Calculated properties

DFT-PBE predicts that the (001) surface of beta-tin (11.3 Å film) has a surface energy of 0.41 J/m². In experiments on Sn (I41/amd), the mean surface energy is 0.68 J/m² (polycrystal).

LAK predicts that the (010) surface of PbCd$_{4}$S$_{5}$ in C2/m, monoclinic (7.8 Å film) (remark: doubtful: it includes the strain energy of another functional's geometry) has a surface energy of 0.52 J/m².

PET-OMat-S+D3(BJ) (machine-learned potential) gives the (11-20) surface of CdHgSTe in R3m (8.7 Å film) a surface energy of 0.28 J/m².

DFT-PBEsol gives the (0001) surface of ScCd$_{3}$ in P6$_{3}$/mmc, hexagonal (7.4 Å film) (remark: doubtful: it includes the strain energy of another functional's geometry) a surface energy of 1.00 J/m².

DFT-PBE gives the (100) surface of Ca2Au2Pb in P4/mbm (3.9 Å film) a surface energy of 0.91 J/m².

DFT-PBE gives the (11-20) surface of InGaSbAs in P3m1, trigonal (4.4 Å film) a surface energy of 0.33 J/m².

DFT (LDA) predicts that the (11-20) surface of CdHgZnS$_{3}$ in P3m1, trigonal (6.1 Å film) (remark: doubtful: it includes the strain energy of another functional's geometry) has a surface energy of 0.47 J/m².

DFT-PBEsol gives the (110) surface of HfSiO4 in I41/amd (4.7 Å film) (remark: doubtful: it includes the strain energy of another functional's geometry) a surface energy of 1.41 J/m².